compound, case, theory, remark, result
a-SiCN:H with 39 at.% H (modeled as Si36N22C28H54), "reaction Si-N + H2 → Si-H + H-N of one molecule with one Si-N bond, at one 1.79 Å bond picked for a low transition state, with the attacked Si bonded to 1 N and 3 C, and the leaving N to 3 Si at angles of 106° and 115° to the bond, with the molecule beside it, before it reacts", r²SCAN+rVV10, the glass is a bond-switching model, Bader charge of the attacked Si 2.86 e; Bader charge of the leaving N -2.30 e; Bader charge of the molecule's attacking H -0.01 e; Bader charge of the transferred H 0.01 e
amorphous organosilica (SiCOH) with a quarter of its siloxane linkages replaced by Si-CH2-Si (represented by Si32C16O48H32), "reaction Si-O + HCl → Si-Cl + H-O of one molecule with one Si-O bond, initial state with the molecule adjacent, one site selected for a low TS, site geometry: d(Si–O) = 1.63 Å, ∠Si–O–Si = 134°, neighbors: 2 O + 2 C (attacked Si), 2 Si (leaving O)", r²SCAN+rVV10, the glass is a bond-switching model, Bader charge of the attacked Si 3.03 e; Bader charge of the leaving O -1.65 e; Bader charge of the molecule's Cl -0.35 e; Bader charge of the transferred H 0.34 e
porous OSG low-k dielectric (SiCOH) with Si:CH3 = 3:2 (represented by Si27C18O45H54), "reaction Si-O + HF → Si-F + H-O of one molecule with one Si-O bond, in the activated complex formed at one typical bond 1.62 Å long, with 3 O and 1 C around the attacked silicon and 2 Si around the outgoing oxygen at 141° to the bond", r²SCAN+rVV10, the glass is a bond-switching model, Bader charge of the attacked Si 3.14 e; Bader charge of the leaving O -1.55 e; Bader charge of the molecule's F -0.81 e; Bader charge of the transferred H 0.68 e
"a-SiO2 (1 OH per 6 Si, Si36O75H6 supercell)", "reaction Si-OH + HF → Si-F + H2O of one molecule with one Si-OH bond, at one 1.62 Å bond picked for a low transition state, with the attacked Si bonded to 4 O, and the leaving O to 1 H and 1 Si at an angle of 122° to the bond, at the transition state", r²SCAN+rVV10, the glass is a bond-switching model; the highest of 2 saddles, Bader charge of the attacked Si 3.26 e; Bader charge of the leaving O -1.46 e; Bader charge of the molecule's F -0.83 e; Bader charge of the transferred H 0.72 e
amorphous SiOCN containing 11 atomic percent hydrogen (modeled as Si40O40N18C10H14), "reaction Si-O + H2 → Si-H + H-O of one molecule with one Si-O bond, at one 1.67 Å bond picked for a low transition state, with the attacked Si bonded to 3 O and 1 C, and the leaving O to 2 Si at an angle of 158° to the bond, before the molecule comes", r²SCAN+rVV10, the glass is a bond-switching model, Bader charge of the attacked Si 3.13 e; Bader charge of the leaving O -1.64 e
a-SiCN:H with 21 at.% H (modeled as Si46N32C26H28), "reaction Si-N + H2O → Si-OH + H-N of one molecule with one Si-N bond, in the pre-reaction complex at one representative 1.79 Å Si–N bond, attacked Si coordinated by 4 N, leaving N by 3 Si at 115° and 124° to that bond", r²SCAN+rVV10, the glass is a bond-switching model; other bonds change too, Bader charge of the attacked Si 3.01 e; Bader charge of the leaving N -2.28 e; Bader charge of the molecule's O -1.37 e; Bader charge of the transferred H 0.63 e
BPSG oxide with atomic ratios B/Si = 3/14 and P/Si = 2/14 (simulation cell Si28B6P4O75), "reaction Si-O + HF → Si-F + H-O of one molecule with one Si-O bond, in the final state, for one site chosen for a low-lying TS (bond length 1.63 Å, attacked Si neighbors: 4 O, leaving O neighbors: 2 Si, Si–O–Si angle: 126°)", r²SCAN+rVV10, the glass is a bond-switching model, Bader charge of the attacked Si 3.27 e; Bader charge of the leaving O -1.47 e; Bader charge of the molecule's F -0.86 e; Bader charge of the transferred H 0.68 e
organosilicate glass (SiCOH) with CH3/Si = 1/3 (Si30C10O55H30 model), "reaction Si-O + H2O → Si-OH + H-O of one molecule with one Si-O bond, unreacted molecule beside one Si–O bond (1.62 Å, chosen for a low saddle-point energy), Si under attack 4-fold coordinated by O, leaving O 2-fold by Si at 122° to the bond", r²SCAN+rVV10, the glass is a bond-switching model, Bader charge of the attacked Si 3.26 e; Bader charge of the leaving O -1.63 e; Bader charge of the molecule's O -1.24 e; Bader charge of the transferred H 0.61 e
amorphous silicon oxycarbide with 9% C and no H (modelled as Si42C10O64), "reaction Si-O + NH3 → Si-NH2 + H-O of one molecule with one Si-O bond, at one 1.66 Å bond picked as typical, with the attacked Si bonded to 3 O and 1 C, and the leaving O to 2 Si at an angle of 129° to the bond, before the molecule comes", r²SCAN+rVV10, the glass is a bond-switching model, Bader charge of the attacked Si 3.14 e; Bader charge of the leaving O -1.63 e
a-SiC:H with 42 at.% H (modeled as Si40C44H60), "reaction Si-H + H2O → Si-OH + H2 of one molecule with one Si-H bond, at one 1.48 Å bond picked as typical, with the attacked Si bonded to H at 1.48, C at 1.87, C at 1.89 and C at 1.90 Å, and the leaving H to 1 Si, with the molecule beside it, before it reacts", r²SCAN+rVV10, the glass is a bond-switching model, Bader charge of the attacked Si 2.72 e; Bader charge of the leaving H -0.67 e; Bader charge of the molecule's O -1.26 e; Bader charge of the transferred H 0.62 e
"hydrogenated amorphous silicon, with 10% H (modelled as H12Si108)", "reaction Si-H + H2O → Si-OH + H2 of one molecule with one Si-H bond, at one 1.5 Å bond picked as typical, with the attacked Si bonded to 2 H and 2 Si, and the leaving H to 1 Si, at the transition state", r²SCAN+rVV10, a learned potential made the glass, Bader charge of the attacked Si 1.50 e; Bader charge of the leaving H -0.53 e; Bader charge of the molecule's O -1.37 e; Bader charge of the transferred H 0.48 e
silicon-rich amorphous SiN:H containing 13 at.% hydrogen (modeled as Si52N56H16), "reaction Si-N + HF → Si-F + H-N of one molecule with one Si-N bond, at one 1.75 Å bond picked as typical, with the attacked Si bonded to 1 H and 3 N, and the leaving N to 3 Si at angles of 108° and 125° to the bond, with the molecule beside it, before it reacts", r²SCAN+rVV10, the glass is a bond-switching model, Bader charge of the attacked Si 3.00 e; Bader charge of the leaving N -2.32 e; Bader charge of the molecule's F -0.80 e; Bader charge of the transferred H 0.72 e
"SiO2 (amorphous, low density)", "reaction Si-O + H2O → Si-OH + H-O of one molecule with one Si-O bond, prior to gas exposure, at one typical 1.61 Å bond between the Si to be attacked (bound to 4 O) and the leaving O (bound to 2 Si, bond angle 146°)", r²SCAN+rVV10, the glass is a bond-switching model, Bader charge of the attacked Si 3.26 e; Bader charge of the leaving O -1.64 e
phosphosilicate glass with one P to eight Si (modelled as Si32P4O74), "reaction Si-O + HCl → Si-Cl + H-O of one molecule with one Si-O bond, at one 1.63 Å bond picked as typical, with the attacked Si bonded to 4 O, and the leaving O to 2 Si at an angle of 156° to the bond, at the transition state", r²SCAN+rVV10, the glass is a bond-switching model; the highest of 3 saddles; a higher saddle may lie on the way, Bader charge of the attacked Si 3.13 e; Bader charge of the leaving O -1.46 e; Bader charge of the molecule's Cl -0.73 e; Bader charge of the transferred H 0.66 e
FSG dielectric (SiOF) with [F] = 7 at.% (Si36F8O68), "reaction Si-O + H2 → Si-H + H-O of one molecule with one Si-O bond, prior to gas exposure, at one typical 1.62 Å bond between the Si to be attacked (bound to 4 O) and the leaving O (bound to 2 Si, bond angle 142°)", r²SCAN+rVV10, the glass is a bond-switching model, Bader charge of the attacked Si 3.28 e; Bader charge of the leaving O -1.63 e
Al2SiO5 (amorphous), "reaction Si-O + HF → Si-F + H-O of one molecule with one Si-O bond, at one 1.58 Å bond picked for a low transition state, with the attacked Si bonded to 4 O, and the leaving O to 1 Si and 1 Al at an angle of 142° to the bond, before the molecule comes", r²SCAN+rVV10, a learned potential made the glass, Bader charge of the attacked Si 3.24 e; Bader charge of the leaving O -1.62 e
amorphous Si2N2O, "reaction Si-N + H2O → Si-OH + H-N of one molecule with one Si-N bond, at one 1.88 Å bond picked for a low transition state, with the attacked Si bonded to 4 N, and the leaving N to 3 Si at angles of 89° and 156° to the bond, with the molecule beside it, before it reacts", r²SCAN+rVV10, a learned potential made the glass, Bader charge of the attacked Si 3.10 e; Bader charge of the leaving N -2.26 e; Bader charge of the molecule's O -1.45 e; Bader charge of the transferred H 0.68 e
hydrogenated amorphous silicon nitride (SiN:H) with 20% H (modelled as Si44N62H26), "reaction Si-H + HF → Si-F + H2 of one molecule with one Si-H bond, at one 1.49 Å bond picked for a low product, with the attacked Si bonded to 1 H and 3 N, and the leaving H to 1 Si, in the product", r²SCAN+rVV10, the glass is a bond-switching model, Bader charge of the attacked Si 3.15 e; Bader charge of the molecule's F -0.88 e
Si4O5N2 (amorphous), "reaction Si-N + NH3 → Si-NH2 + H-N of one molecule with one Si-N bond, in the pre-reaction complex at one representative 1.71 Å Si–N bond, attacked Si coordinated by 4 N, leaving N by 3 Si at 113° and 129° to that bond", r²SCAN+rVV10, a learned potential made the glass; other bonds change too, Bader charge of the attacked Si 3.09 e; Bader charge of the leaving N -2.31 e; Bader charge of the molecule's N -1.33 e; Bader charge of the transferred H 0.45 e
amorphous MgSiO3, "reaction Si-O + HF → Si-F + H-O of one molecule with one Si-O bond, at one 1.7 Å bond picked as typical, with the attacked Si bonded to 4 O, and the leaving O to 2 Si and 1 Mg at angles of 110° and 111° to the bond, before the molecule comes", r²SCAN+rVV10, a learned potential made the glass, Bader charge of the attacked Si 3.22 e; Bader charge of the leaving O -1.67 e